Relaxed structures from a DFT study of these cases:
- H2 adsorbed on a full inhibitor layer of butanethiol (bound by BuSH → C4H9S* + ½ H2; 5.4 per nm²) on bare Pt(111)
- the reaction C4H9S* + H2 → BuSH + H* at a full inhibitor layer of butanethiol (bound by BuSH → C4H9S* + ½ H2; 5.4 per nm²) on bare Pt(111)

They can include metastable forms and reference structures, such as a clean host or a free molecule. Learned potentials proposed many of the starting structures, and made any amorphous part.

A slab (C36H81Pt100S9), relaxed in r2SCAN+rVV10 with the first 50 atoms held:
226
Lattice="13.878 0 0 -6.939 12.0187 0 0 0 30" pbc="T T F"
Pt 0 1.602 6
Pt 2.776 1.602 6
Pt 5.551 1.602 6
Pt 8.327 1.602 6
Pt 11.102 1.602 6
Pt -1.388 4.006 6
Pt 1.388 4.006 6
Pt 4.163 4.006 6
Pt 6.939 4.006 6
Pt 9.715 4.006 6
Pt -2.776 6.41 6
Pt 0 6.41 6
Pt 2.776 6.41 6
Pt 5.551 6.41 6
Pt 8.327 6.41 6
Pt -4.163 8.814 6
Pt -1.388 8.814 6
Pt 1.388 8.814 6
Pt 4.163 8.814 6
Pt 6.939 8.814 6
Pt -5.551 11.217 6
Pt -2.776 11.217 6
Pt 0 11.217 6
Pt 2.776 11.217 6
Pt 5.551 11.217 6
Pt 1.388 0.801 8.266
Pt 4.163 0.801 8.266
Pt 6.939 0.801 8.266
Pt 9.715 0.801 8.266
Pt 12.49 0.801 8.266
Pt 0 3.205 8.266
Pt 2.776 3.205 8.266
Pt 5.551 3.205 8.266
Pt 8.327 3.205 8.266
Pt 11.102 3.205 8.266
Pt -1.388 5.609 8.266
Pt 1.388 5.609 8.266
Pt 4.163 5.609 8.266
Pt 6.939 5.609 8.266
Pt 9.715 5.609 8.266
Pt -2.776 8.012 8.266
Pt 0 8.012 8.266
Pt 2.776 8.012 8.266
Pt 5.551 8.012 8.266
Pt 8.327 8.012 8.266
Pt -4.163 10.416 8.266
Pt -1.388 10.416 8.266
Pt 1.388 10.416 8.266
Pt 4.163 10.416 8.266
Pt 6.939 10.416 8.266
Pt 2.782 0.002 10.493
Pt -1.355 2.367 10.467
Pt 4.163 2.386 10.475
Pt 7 2.4 10.549
Pt -2.756 4.8 10.493
Pt 0.047 4.78 10.468
Pt 2.79 4.809 10.51
Pt 5.574 4.81 10.494
Pt 8.342 4.779 10.508
Pt -4.154 7.199 10.489
Pt 1.441 7.203 10.471
Pt 6.913 7.219 10.523
Pt -0.001 9.569 10.491
Pt 8.314 9.583 10.509
Pt -1.375 11.968 10.497
Pt 1.376 11.972 10.547
Pt 4.169 11.974 10.519
Pt 6.933 12.001 10.505
Pt 9.719 2.416 10.555
Pt -1.42 7.231 10.581
Pt -2.811 9.617 10.611
Pt 2.851 9.631 10.586
Pt 1.419 2.395 10.679
Pt 4.193 7.212 10.686
Pt 5.58 9.607 10.739
Pt 5.583 1.568 12.669
Pt 11.127 1.58 12.694
Pt -1.307 3.949 12.681
Pt 4.18 3.949 12.699
Pt 0.058 6.347 12.705
Pt 8.362 6.309 12.671
Pt 1.439 8.743 12.701
Pt -5.535 11.185 12.701
Pt -4.072 8.767 12.837
Pt -0.034 11.098 12.841
Pt -2.806 11.181 12.846
Pt 0.065 1.599 12.879
Pt 2.79 1.595 12.94
Pt 8.323 1.56 12.892
Pt 6.965 3.908 12.853
Pt 9.797 3.919 12.911
Pt -2.658 6.342 12.864
Pt 2.86 6.402 12.899
Pt 5.588 6.389 12.94
Pt -1.33 8.664 12.922
Pt 2.785 11.161 12.929
Pt 1.433 3.936 12.953
Pt 6.94 8.831 12.958
Pt 5.577 11.155 12.979
Pt 4.176 8.79 13.129
S 12.843 0.693 14.63
S 1.704 5.456 14.649
S 8.439 8.178 14.551
S 8.767 0.279 14.725
S 3.498 0.369 14.73
S 6.026 4.897 14.667
S 10.427 5.238 14.7
S -0.839 9.942 14.749
H 5.801 1.046 15.135
H 0.992 8.385 15.063
H -1.799 3.555 15.328
S 3.789 8.801 15.355
H 10.214 2.048 15.517
H 3.532 4.126 15.533
H -1.221 5.208 15.603
C 4.86 1.182 15.677
H 4.618 2.249 15.671
C -2.079 4.54 15.717
C 0.521 9.154 15.685
H -4.391 10.082 15.651
H -6.17 11.462 15.676
H 8.11 4.47 15.768
H 5.812 7.583 15.834
C 9.864 1.105 15.938
H 1.264 9.936 15.859
C 0.145 0.281 15.986
C 2.883 4.895 15.951
C 7.265 5.112 16.02
H 7.617 6.146 16.029
C -4.922 9.198 16.008
H 6.036 9.321 16.014
H 10.717 0.436 16.058
H 0.784 1.164 16.082
H 3.485 5.787 16.16
C 5.352 8.496 16.222
H -3.175 7.991 16.332
H 8.042 9.494 16.529
H -0.656 7.719 16.771
C -4.058 8.317 16.894
H 1.639 3.462 16.963
C 0.019 8.558 16.989
C 4.955 0.646 17.098
H 8.229 1.89 17.116
H -1.596 11.64 17.08
H 6.155 3.691 17.178
H 10.401 3.863 17.198
C 2.114 4.429 17.172
C -2.567 4.471 17.156
H 9.265 7.406 17.153
H 5.729 11.101 17.161
C 13.218 0.025 17.25
H 12.455 0.806 17.348
C 9.128 1.276 17.26
C 6.599 4.686 17.318
H 1.79 7.378 17.267
H 1.071 11.459 17.336
H 1.299 5.132 17.376
H 5.763 5.358 17.549
H -2.854 5.474 17.494
H -0.571 9.301 17.545
H -3.977 11.962 17.484
H 5.714 1.252 17.614
H 3.164 1.66 17.727
C 5.068 8.366 17.712
H -1.241 2.889 17.764
C 3.651 0.692 17.887
H 9.788 1.845 17.929
H 4.43 7.489 17.88
C 1.186 8.081 17.851
H -2.925 9.827 17.916
H 2.71 11.33 17.944
C 1.824 11.978 17.938
H -0.613 4.494 18.049
C -1.524 3.892 18.105
H 6.99 7.477 18.074
H 1.845 8.932 18.054
H 4.489 9.23 18.063
H 3.857 3.685 18.211
H 8.426 4.015 18.234
C -3.63 9.03 18.172
C 2.994 4.329 18.416
C 0.182 0.028 18.52
C 7.561 4.63 18.502
C 6.346 8.235 18.534
H 6.906 9.175 18.484
H -6.001 11.255 18.472
H 0.738 0.971 18.574
H 3.406 5.322 18.634
H -4.498 9.523 18.627
H 7.955 5.63 18.712
H -2.15 7.556 18.747
H 0.094 6.582 18.982
C 0.744 7.445 19.16
C -3.008 8.074 19.18
C 8.243 0.146 19.355
C 3.867 0.456 19.374
H 7.335 0.755 19.364
H 1.829 2.81 19.433
C -2.018 3.84 19.544
H -3.732 7.315 19.489
H -2.541 11.535 19.549
H 6.551 3.034 19.56
H 10.953 3.234 19.63
C 2.23 3.809 19.625
C 6.893 4.056 19.745
H 1.601 7.1 19.744
H 5.696 10.943 19.727
H 12.474 0.676 19.844
H 4.466 1.259 19.814
H 0.183 8.153 19.775
H 1.062 11.207 19.82
C 6.259 11.879 19.765
H 2.921 0.41 19.918
H 1.387 4.461 19.865
H -2.26 4.843 19.908
H 8.983 0.647 19.986
H 6.019 4.646 20.031
C 6.078 7.872 19.987
H 5.537 6.925 20.056
H -2.665 8.596 20.076
H -1.267 3.414 20.212
H 2.869 3.745 20.509
H 5.467 8.634 20.478
H 7.576 4.031 20.596
H 7.005 7.769 20.556
H 6.859 11.873 20.677

A slab (C32H73Pt100S8), relaxed in r2SCAN+rVV10 with the first 50 atoms held:
213
Lattice="13.878 0 0 -6.939 12.0187 0 0 0 30" pbc="T T F"
Pt 0 1.602 6
Pt 2.776 1.602 6
Pt 5.551 1.602 6
Pt 8.327 1.602 6
Pt 11.102 1.602 6
Pt -1.388 4.006 6
Pt 1.388 4.006 6
Pt 4.163 4.006 6
Pt 6.939 4.006 6
Pt 9.715 4.006 6
Pt -2.776 6.41 6
Pt 0 6.41 6
Pt 2.776 6.41 6
Pt 5.551 6.41 6
Pt 8.327 6.41 6
Pt -4.163 8.814 6
Pt -1.388 8.814 6
Pt 1.388 8.814 6
Pt 4.163 8.814 6
Pt 6.939 8.814 6
Pt -5.551 11.217 6
Pt -2.776 11.217 6
Pt 0 11.217 6
Pt 2.776 11.217 6
Pt 5.551 11.217 6
Pt 1.388 0.801 8.266
Pt 4.163 0.801 8.266
Pt 6.939 0.801 8.266
Pt 9.715 0.801 8.266
Pt 12.49 0.801 8.266
Pt 0 3.205 8.266
Pt 2.776 3.205 8.266
Pt 5.551 3.205 8.266
Pt 8.327 3.205 8.266
Pt 11.102 3.205 8.266
Pt -1.388 5.609 8.266
Pt 1.388 5.609 8.266
Pt 4.163 5.609 8.266
Pt 6.939 5.609 8.266
Pt 9.715 5.609 8.266
Pt -2.776 8.012 8.266
Pt 0 8.012 8.266
Pt 2.776 8.012 8.266
Pt 5.551 8.012 8.266
Pt 8.327 8.012 8.266
Pt -4.163 10.416 8.266
Pt -1.388 10.416 8.266
Pt 1.388 10.416 8.266
Pt 4.163 10.416 8.266
Pt 6.939 10.416 8.266
Pt -1.35 2.365 10.471
Pt 4.147 2.386 10.474
Pt 6.989 2.415 10.54
Pt -2.766 4.794 10.497
Pt 0.049 4.785 10.476
Pt 2.784 4.817 10.51
Pt 5.567 4.816 10.497
Pt 8.334 4.8 10.521
Pt -4.16 7.206 10.493
Pt -1.425 7.201 10.532
Pt 1.438 7.22 10.492
Pt 6.915 7.224 10.532
Pt 0.002 9.564 10.489
Pt 8.316 9.587 10.506
Pt -4.154 12.007 10.513
Pt -1.394 11.976 10.473
Pt 1.407 12.01 10.488
Pt 4.167 11.965 10.519
Pt 6.934 11.996 10.513
Pt 9.715 2.436 10.568
Pt -2.788 9.616 10.631
Pt 2.812 9.607 10.6
Pt 1.415 2.386 10.687
Pt 4.188 7.216 10.696
Pt 5.559 9.606 10.725
Pt 5.572 1.572 12.663
Pt 11.115 1.569 12.697
Pt 4.168 3.941 12.693
Pt -1.311 3.951 12.674
Pt 8.369 6.295 12.707
Pt 0.02 6.387 12.689
Pt -5.527 11.171 12.707
Pt -0.052 11.17 12.707
Pt -2.66 6.372 12.848
Pt -4.074 8.763 12.832
Pt 1.381 8.794 12.838
Pt 0.073 1.592 12.904
Pt 2.799 1.561 12.95
Pt 8.316 1.57 12.889
Pt 1.429 3.933 12.946
Pt 6.958 3.914 12.856
Pt 9.81 3.903 12.93
Pt 2.824 6.414 12.905
Pt 5.557 6.396 12.935
Pt -1.348 8.782 12.927
Pt 6.893 8.854 12.94
Pt -2.752 11.128 12.942
Pt 2.744 11.158 12.879
Pt 5.54 11.173 12.968
Pt 4.125 8.798 13.14
H 0.012 8.671 13.968
S 8.387 8.122 14.495
S 8.599 0.134 14.646
S 12.829 0.677 14.647
S 1.674 5.457 14.639
S 3.504 0.347 14.747
S 6.018 4.913 14.66
S 10.469 5.229 14.688
H 5.741 1.241 15.111
H -1.502 3.77 15.162
S 3.692 8.91 15.359
H 3.553 4.191 15.492
H 10.136 1.727 15.578
H -2.891 8.151 15.607
H -6.348 11.195 15.607
C 4.812 1.24 15.692
C -2.001 4.593 15.689
H 8.181 4.64 15.67
H -4.563 10.031 15.685
H 4.454 2.271 15.756
H -1.293 5.424 15.763
H 5.559 7.452 15.799
C 9.743 0.775 15.936
C 2.872 4.919 15.93
H 10.556 0.047 15.985
C 0.105 0.085 15.96
C 7.269 5.138 15.997
C -4.81 9.01 15.985
H 0.864 0.866 16.061
H 7.487 6.203 16.107
H 5.984 9.138 16.079
H 3.434 5.83 16.164
C 5.202 8.388 16.235
C -3.584 8.245 16.452
H -3.873 7.226 16.735
H 8.269 9.013 16.733
H 10.67 3.322 16.932
H 1.637 3.439 16.874
H 6.356 3.495 17.029
H -1.443 11.68 16.989
C 5.008 0.639 17.074
H 8.099 1.471 17.15
C 11.358 4.166 17.052
C 2.126 4.386 17.137
H -0.914 8.091 17.125
H 5.58 11.049 17.138
H 1.085 10.978 17.195
C 6.257 11.905 17.246
C 9.013 0.873 17.265
C 6.704 4.51 17.26
H -2.592 9.936 17.308
H 12.553 0.76 17.417
H 1.326 5.084 17.406
H -0.775 3.005 17.542
H 10.772 4.981 17.494
H -3.854 11.773 17.468
H 5.72 1.285 17.604
H 5.82 5.066 17.594
C -2.856 8.919 17.608
C 4.89 8.211 17.714
H 3.164 1.463 17.804
H 4.184 7.38 17.834
C 3.728 0.528 17.896
H 2.671 10.943 17.922
C 1.746 11.531 17.871
H 9.654 1.429 17.963
C -1.395 3.781 18.005
H 8.608 3.888 18.031
H 6.738 7.167 18.05
C -1.591 8.156 17.982
H 3.861 3.514 18.083
H -0.739 4.646 18.149
H 4.375 9.099 18.101
C 3.037 4.187 18.345
H -1.826 7.135 18.299
H -6.046 10.867 18.293
C 7.729 4.434 18.388
C 6.144 7.944 18.541
H 6.769 8.843 18.548
H -3.52 9.01 18.476
C -6.72 11.715 18.461
H 0.866 0.575 18.563
H 3.501 5.146 18.602
H 8.077 5.442 18.642
H -1.053 8.643 18.799
H 7.112 0.166 19.215
H 11.332 2.415 19.238
H 1.81 2.685 19.32
C 1.119 11.639 19.253
C 3.998 0.225 19.361
H 6.863 2.722 19.394
C 11.961 3.302 19.353
H -2.367 11.32 19.47
C 2.281 3.645 19.551
C 7.166 3.747 19.625
H 5.705 10.637 19.657
H 0.915 10.654 19.678
C 6.36 11.507 19.741
H 4.576 1.029 19.827
H 11.353 4.075 19.831
H 3.07 0.11 19.926
H 8.717 0.153 19.944
H 12.669 0.356 19.95
H 1.489 4.334 19.854
H -1.101 3.048 20.033
H 6.286 4.275 20.002
H 5.236 6.603 19.978
C 5.829 7.522 19.969
H 2.941 3.493 20.407
H 7.901 3.701 20.43
H 6.737 7.34 20.547
H 5.249 8.289 20.488
H 7.013 11.352 20.603

A slab (C32H73Pt100S8), relaxed in r2SCAN+rVV10 with the first 50 atoms held:
213
Lattice="13.878 0 0 -6.939 12.0187 0 0 0 30" pbc="T T F"
Pt 0 1.602 6
Pt 2.776 1.602 6
Pt 5.551 1.602 6
Pt 8.327 1.602 6
Pt 11.102 1.602 6
Pt -1.388 4.006 6
Pt 1.388 4.006 6
Pt 4.163 4.006 6
Pt 6.939 4.006 6
Pt 9.715 4.006 6
Pt -2.776 6.41 6
Pt 0 6.41 6
Pt 2.776 6.41 6
Pt 5.551 6.41 6
Pt 8.327 6.41 6
Pt -4.163 8.814 6
Pt -1.388 8.814 6
Pt 1.388 8.814 6
Pt 4.163 8.814 6
Pt 6.939 8.814 6
Pt -5.551 11.217 6
Pt -2.776 11.217 6
Pt 0 11.217 6
Pt 2.776 11.217 6
Pt 5.551 11.217 6
Pt 1.388 0.801 8.266
Pt 4.163 0.801 8.266
Pt 6.939 0.801 8.266
Pt 9.715 0.801 8.266
Pt 12.49 0.801 8.266
Pt 0 3.205 8.266
Pt 2.776 3.205 8.266
Pt 5.551 3.205 8.266
Pt 8.327 3.205 8.266
Pt 11.102 3.205 8.266
Pt -1.388 5.609 8.266
Pt 1.388 5.609 8.266
Pt 4.163 5.609 8.266
Pt 6.939 5.609 8.266
Pt 9.715 5.609 8.266
Pt -2.776 8.012 8.266
Pt 0 8.012 8.266
Pt 2.776 8.012 8.266
Pt 5.551 8.012 8.266
Pt 8.327 8.012 8.266
Pt -4.163 10.416 8.266
Pt -1.388 10.416 8.266
Pt 1.388 10.416 8.266
Pt 4.163 10.416 8.266
Pt 6.939 10.416 8.266
Pt -1.347 2.369 10.47
Pt 4.151 2.382 10.475
Pt 6.99 2.42 10.547
Pt -2.762 4.801 10.498
Pt 0.05 4.792 10.478
Pt 2.786 4.811 10.508
Pt 5.57 4.812 10.498
Pt 8.336 4.806 10.526
Pt -4.16 7.203 10.499
Pt 1.434 7.21 10.484
Pt 6.917 7.222 10.534
Pt -0.014 9.561 10.488
Pt 8.32 9.582 10.507
Pt -4.149 12.002 10.513
Pt -1.394 11.973 10.477
Pt 1.397 12.012 10.483
Pt 4.171 11.971 10.514
Pt 6.94 11.999 10.512
Pt 9.715 2.441 10.563
Pt -1.43 7.209 10.554
Pt -2.788 9.61 10.644
Pt 2.818 9.615 10.56
Pt 1.417 2.383 10.684
Pt 4.187 7.218 10.688
Pt 5.567 9.609 10.717
Pt 5.58 1.56 12.669
Pt 11.117 1.569 12.689
Pt 4.171 3.933 12.691
Pt -1.3 3.956 12.67
Pt 8.377 6.281 12.719
Pt 0.029 6.418 12.712
Pt -0.047 11.138 12.72
Pt -5.527 11.167 12.705
Pt -4.08 8.764 12.834
Pt 1.38 8.786 12.765
Pt 2.743 11.158 12.845
Pt 0.078 1.59 12.904
Pt 2.807 1.556 12.949
Pt 8.316 1.562 12.884
Pt 1.429 3.932 12.935
Pt 6.965 3.905 12.877
Pt 9.815 3.896 12.927
Pt -2.648 6.364 12.865
Pt 2.823 6.409 12.904
Pt 5.551 6.389 12.918
Pt 6.87 8.854 12.941
Pt -2.749 11.124 12.935
Pt -1.328 8.769 12.986
Pt 5.542 11.185 12.962
Pt 4.122 8.799 13.104
S 8.364 8.079 14.458
H -1.094 8.782 14.514
S 8.591 0.106 14.626
S 1.677 5.443 14.639
S 3.51 0.337 14.748
S 12.854 0.67 14.657
S 6.01 4.942 14.65
S 10.49 5.185 14.699
H 5.75 1.221 15.112
H -1.519 3.671 15.12
S 3.613 9.066 15.291
H 3.507 4.085 15.451
H -6.192 11.265 15.489
H 10.104 1.702 15.587
H 8.212 5.257 15.648
C 4.825 1.212 15.699
C -1.984 4.496 15.673
H -3.027 7.904 15.698
H -4.588 9.926 15.717
H 4.472 2.244 15.784
H -1.25 5.304 15.752
H 4.881 7.099 15.843
C 0.154 0.048 15.929
H 10.569 0.021 15.941
C 9.74 0.73 15.922
C 2.856 4.825 15.914
C 7.188 5.301 16.015
C -4.883 8.913 16.001
H 0.82 0.89 16.141
H 3.457 5.697 16.185
H 5.803 8.561 16.165
C 4.811 8.105 16.263
H 6.98 6.319 16.359
C -3.708 8.112 16.531
H 7.099 3.269 16.691
H 8.152 8.945 16.699
H 1.582 3.361 16.833
H 10.611 3.288 16.904
H -4.057 7.141 16.902
H 5.761 10.715 16.941
C 11.393 4.044 17.034
H -1.402 11.639 16.965
C 5.03 0.588 17.07
H 8.066 1.311 17.149
C 2.096 4.29 17.109
C 6.914 4.271 17.099
H -1.05 7.839 17.228
H -2.592 9.803 17.211
H 1.215 10.818 17.152
C 6.314 11.636 17.161
C 9.014 0.771 17.256
H -0.846 2.688 17.336
H 12.495 0.376 17.396
H 5.851 4.299 17.367
H 1.315 5.006 17.389
H -3.812 11.67 17.443
H 5.726 1.24 17.614
H 10.926 4.89 17.553
C -2.928 8.844 17.616
C 4.352 8.07 17.714
H 3.163 1.353 17.814
H 3.361 7.603 17.768
C 1.826 11.406 17.846
C 3.751 0.431 17.887
C -1.359 3.479 17.894
H 2.785 10.88 17.91
H 9.619 1.36 17.959
H 3.81 3.366 18.04
H -0.616 4.263 18.062
H 8.808 4.305 18.119
C -1.717 8.037 18.072
H 4.221 9.094 18.083
H 5.456 6.305 18.238
H -5.891 10.714 18.17
C 3.004 4.056 18.313
C 7.755 4.483 18.354
C 7.206 11.451 18.385
H -2.021 7.074 18.493
H -3.578 9.073 18.469
H 0.791 0.374 18.585
H 3.493 5 18.577
C 5.323 7.323 18.62
H 6.311 7.798 18.565
H 7.682 5.531 18.667
H -1.144 8.569 18.834
H 11.333 2.113 19.096
H 7.392 2.521 19.21
C 12.032 2.943 19.233
C 1.168 11.46 19.216
H 0.192 11.949 19.167
C 4.027 0.105 19.346
H 1.752 2.569 19.277
H 5.916 10.069 19.441
H -2.327 11.204 19.437
C 2.243 3.516 19.517
C 7.313 3.574 19.494
H 1.017 10.459 19.626
C 6.414 11.025 19.614
H 4.597 0.906 19.826
H -1.016 2.579 19.842
H 11.513 3.719 19.802
H 6.27 3.767 19.762
H 1.465 4.217 19.831
H 8.721 0.003 19.926
H 5.642 11.761 19.854
H -3.838 11.987 19.91
H 3.885 6.769 20.144
C 4.856 7.266 20.068
H 2.904 3.343 20.368
H 7.922 3.722 20.388
H 4.742 8.269 20.486
H 7.056 10.914 20.49
H 5.561 6.718 20.697
